formula  system  functional  remark  N↑ − N↓ in the atom's Voronoi cell [electrons]
silicon  fluorine–zinc defect pair (F_i–Zn_Si), charge +1, spin 1, about Cs symmetry, nucleus: Si with 4 Si at 2.34 to 2.36 Å, 6.81 Å from the atom with the most spin, mean of 2 alike  DD-PBE0 on HSE06 geometries  the ground state is unsure; not fully relaxed; sensitive to the k-mesh  0.035